According to MACE-MPA-0 (machine-learned potential), the Fe-Pd-Ag compound Fe2Pd8Ag (space group C2/m) has a shear modulus (Hill average) of 51.87 GPa, a Young's modulus (Hill average) of 139.2 GPa, a Poisson's ratio (Hill average) of 0.342, a longitudinal speed of sound in a polycrystal of 4.504 km/s, a transverse speed of sound in a polycrystal of 2.208 km/s and an elastic Debye temperature of 298.1 K. At the PET-OMAD-S (machine-learned potential) level, Ag4CdHgBr8 (space group Amm2) shows a transverse speed of sound in a polycrystal of 0.828 km/s and an elastic Debye temperature of 88.07 K. At the SOGGA level, the Mg-Rh-Hg compound Mg5RhHg (space group C2/m) shows a volume of 19.9 Å³/atom. At the MACE-MPA-0 (machine-learned potential) level, Hf4CN3 (space group P-3m1) shows a lowest optical phonon at the zone centre (negative if imaginary) of 77.66 cm⁻¹. According to HSEsol, the Ca-Au-Ga compound CaAuGa (space group C2/m) has a density of states within about 0.2 eV of the Fermi level of 0.364 states/eV per atom. At the B3LYP level, In2Ba3O4S2 (space group I4/mmm) shows a calculated widest gap near the Fermi level of 1.625 eV and a calculated gap between filled and empty levels of 1.625 eV. At the DFT (PBEsol) level, Co2CuAs2O8 (001) (space group P-1) (6.2-Å-thick slab) shows a work function of 6.07 eV. At the DFT (r2SCAN) level, tantalum titanium silicide (Ta5Ti3Si8) (space group Cm) shows a density of states within about 0.4 eV of the Fermi level of 0.479 states/eV per atom and an energy of mixing from TiSi and TaSi in the Pnma structure of -21.48 meV/atom. According to PET-OMat-S (machine-learned potential), tantalum niobium germanide (Ta4NbGe) (space group Amm2) has a transverse speed of sound in a polycrystal of 1.928 km/s and an elastic Debye temperature of 248.0 K. At the PET-MAD-S 1.6+D3(BJ) (machine-learned potential) level, B4P3As (space group P3m1) shows a volume of 12.0 Å³/atom. At the hybrid DFT (HSE06) level, the (100) surface of Ta8Nb3 (space group C2/m) (7.7 Å film) (remark: doubtful: it includes the strain energy of another functional's geometry) shows a surface energy of 2.87 J/m2. According to hybrid DFT (HSE06), the Pd-Au-Cu compound Pd2Au2Cu (space group C2/m) has a density of states within about 0.4 eV of the Fermi level of 0.246 states/eV per atom. At the DFT (PBEsol) level, a neutral Cu vacancy (next to 12 Cu) in Cu7Zn (space group Fm-3m) (32-atom cell, Cu-rich) shows a formation energy of 1.23 eV. At the hybrid DFT (HSE06) level, a neutral vacant copper site (VCu) (site 2 of 3) in Au-Cu-Zn compound AuCu5Zn2 (space group Pbam) (32-atom host supercell) shows a density of states within about 0.4 eV of the Fermi level of 0.222 states/eV per atom. At the PET-OMat-S (machine-learned potential) level, ordered Cd0.6Hg0.4S0.4Te0.6 (11-20) (space group R3m) (4.4-Å-thick slab) shows a surface energy of 0.11 J/m2. At the MACE-MPA-0 (machine-learned potential) level, ordered TiTa0.25Nb0.75Ru2 (space group R-3m) shows an elastic constant C44 of 45.39 GPa and a Poisson's ratio (Hill average) of 0.388.